Computed values

MS-PBEl predicts that Ag2TlNbO4 in I-42m, tetragonal has a hole mass (harmonic mean over directions) of 1.832 m_e.
rVV10 predicts that C18H10Cl2O2S2 in P-1, triclinic (at 2 GPa) has a hole mass (harmonic mean over directions) of 3.554 m_e.
HLE16 predicts that CdMg7S6Se2 in P3m1, trigonal has a hole mass (harmonic mean over directions) of 1.046 m_e.
GFN1-xTB (tight binding) gives Si2CN4 in Aea2 (-4.5% biaxial strain in the (010) plane) a hole mass (harmonic mean over directions) of 2.443 m_e, an energy relative to the unstrained cell of 31.34 meV/atom and a mean in-plane stress, positive in tension of -7.762 GPa.
GGA-PBEsol gives KRb5Ag2Br4 in C2/m, monoclinic (-1.5% uniaxial strain along [100]) (remark: doubtful) a hole mass (harmonic mean over directions) of 1.448 m_e.
r²SCAN gives Cs4BiAsO5 in Cm, monoclinic (remark: doubtful) a hole mass (harmonic mean over directions) of 3.812 m_e.
vdW-DF2 gives Li3GaH6 in C2/m, monoclinic a hole mass (harmonic mean over directions) of 0.491 m_e.
HSE06+D3 predicts that α-KrF2 in I4/mmm (at 2 GPa) (remark: doubtful) has a hole mass (harmonic mean over directions) of 2.655 m_e.
TASK predicts that Li2Ge2S3 in C2/m has a hole mass (harmonic mean over directions) of 0.963 m_e.
SG4 predicts that Na3AuS2 in R32, rhombohedral has a hole mass (harmonic mean over directions) of 1.617 m_e.
GGA-PBEsol gives FrK2AgAu2P2 in C2/m a hole mass (harmonic mean over directions) of 0.278 m_e, a shear modulus (Hill average) of 12.86 GPa, a Young's modulus (Hill average) of 33.34 GPa, a median energy of the optical transitions of 3.080 eV and a Poisson's ratio (Hill average) of 0.296.
GGA-PBEsol gives K3Ca2F7 in I4/mmm, tetragonal (remark: doubtful) a hole mass (harmonic mean over directions) of 5.553 m_e.